DFT results

formula	space group	case	theory	remark	result
CsRb2AgF4	Imm2	-	SG4	-	mean electronic relative permittivity 2.490; long-wavelength refractive index (mean over directions) 1.578
ordered Sr$_{0.5}$Ca$_{0.5}$O$_2$	C2/m, No. 12	-	r²SCAN	-	mean electronic relative permittivity 3.130; long-wavelength refractive index (mean over directions) 1.769
MgHg$_2$PbS$_4$	I-4, No. 82	-	r²SCAN	-	mean electronic relative permittivity 6.450; long-wavelength refractive index (mean over directions) 2.540
Al4P3As	Pmm2	-	AK13	-	mean electronic relative permittivity 6.640; long-wavelength refractive index (mean over directions) 2.577
Zn$_2$PbRb$_2$S$_4$	C2/m, No. 12	-	GGA-PBEsol	-	mean electronic relative permittivity 5.624; long-wavelength refractive index (mean over directions) 2.372
La$_2$Sr$_2$O$_2$S$_3$	C2/m, No. 12	-	r2SCAN+D3(BJ)-ATM	-	mean electronic relative permittivity 4.308; long-wavelength refractive index (mean over directions) 2.076
Li2MgBr3Cl	Amm2	-	r²SCAN	-	mean electronic relative permittivity 3.037; long-wavelength refractive index (mean over directions) 1.743
AlHgSBr	P3m1, No. 156	-	GGA-PBEsol	-	mean electronic relative permittivity 5.620; long-wavelength refractive index (mean over directions) 2.371
SrNiTeO6	P312	-	GGA-PBEsol	doubtful	mean electronic relative permittivity 5.581; long-wavelength refractive index (mean over directions) 2.362
Li$_2$GeF$_6$	P-31m, No. 162	using the Li$_2$SnF$_6$ cell parameters	r²SCAN	-	mean electronic relative permittivity 2.055; long-wavelength refractive index (mean over directions) 1.434; birefringence (extraordinary less ordinary index) 0.008
BAl$_3$P$_3$As	P3m1, No. 156	-	r²SCAN	doubtful	mean electronic relative permittivity 8.386; long-wavelength refractive index (mean over directions) 2.896
HgAgCuI$_4$	I-4, No. 82	-	GGA-PBEsol	doubtful	mean electronic relative permittivity 6.836; long-wavelength refractive index (mean over directions) 2.615
PbF$_3$	Fm-3m, No. 225	-	r²SCAN	-	mean electronic relative permittivity 2.679; long-wavelength refractive index (mean over directions) 1.637; birefringence (extraordinary less ordinary index) 0.000
Al$_3$GaIn$_2$P$_6$	P31m, No. 157	-	GGA-PBEsol	-	mean electronic relative permittivity 9.428; long-wavelength refractive index (mean over directions) 3.071
Y$_4$Ba$_3$O$_9$	R3, No. 146	-	r²SCAN	-	mean electronic relative permittivity 3.902; long-wavelength refractive index (mean over directions) 1.976; birefringence (extraordinary less ordinary index) 0.022
InCd$_2$PN$_4$	Pmn2$_1$, No. 31	-	r2SCAN+D4	doubtful	mean electronic relative permittivity 5.972; long-wavelength refractive index (mean over directions) 2.444
Sr3CaS3O	Amm2	-	GGA-PBEsol	-	mean electronic relative permittivity 4.678; long-wavelength refractive index (mean over directions) 2.163
Sr2Bi2O7	Imma	-	r2SCAN+D4	doubtful	mean electronic relative permittivity 4.856; long-wavelength refractive index (mean over directions) 2.204
SrCaSe4	P2/c	-	GGA-PBEsol	-	mean electronic relative permittivity 8.918; long-wavelength refractive index (mean over directions) 2.986
ScGaCu2O4	P-6m2	2 + 2 superlattice	GGA-PBEsol	-	mean electronic relative permittivity 6.050; mean lattice thermal conductivity at 300 K 10.60 W/(m K); lattice thermal conductivity across the c axis at 300 K 9.180 W/(m K); lattice thermal conductivity along the c axis at 300 K 13.45 W/(m K); mean lattice thermal conductivity at 300 K with a single isotope of each element 10.69 W/(m K); long-wavelength refractive index (mean over directions) 2.460
CdMg4S2Te3	Cm	-	r²SCAN	-	mean electronic relative permittivity 4.983; long-wavelength refractive index (mean over directions) 2.232
Sr$_2$Si$_2$AsP$_3$	C2, No. 5	-	HLE16	-	mean electronic relative permittivity 7.984; long-wavelength refractive index (mean over directions) 2.826
ordered MgTe$_{0.5}$Se$_{0.5}$	P4/mmm, No. 123	-	GGA-PBEsol	doubtful	mean electronic relative permittivity 7.816; long-wavelength refractive index (mean over directions) 2.796
Cs$_2$GeCl$_2$I$_2$	I4/mmm, No. 139	using the Cs$_2$SnCl$_2$I$_2$ cell parameters	r²SCAN	doubtful: two programs disagree under PBEsol	mean electronic relative permittivity 3.756; long-wavelength refractive index (mean over directions) 1.938
Tl$_2$YScTe$_3$S	Pm, No. 6	-	r²SCAN	doubtful	mean electronic relative permittivity 9.206; long-wavelength refractive index (mean over directions) 3.034
Fr6O2IBr	P-6m2	-	GGA-PBEsol	-	mean electronic relative permittivity 3.935; long-wavelength refractive index (mean over directions) 1.984
CsRb4AgO2Te	P4/mmm	-	r2SCAN+D4	-	mean electronic relative permittivity 3.306; long-wavelength refractive index (mean over directions) 1.818
ZrBaSi$_2$O$_7$	C2, No. 5	-	BLYP	-	mean electronic relative permittivity 3.433; long-wavelength refractive index (mean over directions) 1.853
monoclinic Cu2SiS3	Cc	+3.6% uniaxial strain along [001], other dimensions held	GGA-PBEsol	doubtful	mean electronic relative permittivity 9.861; long-wavelength refractive index (mean over directions) 3.140
Ga$_3$In$_3$Y$_2$N$_8$	P3m1, No. 156	-	GGA-PBEsol	doubtful	mean electronic relative permittivity 7.766; long-wavelength refractive index (mean over directions) 2.787
SeO$_3$	Pnna, No. 52	-	GGA-PBEsol	doubtful	mean electronic relative permittivity 5.349; long-wavelength refractive index (mean over directions) 2.313
triclinic ZnCs2Po2	P-1	-	GGA-PBEsol	-	mean electronic relative permittivity 5.212; long-wavelength refractive index (mean over directions) 2.283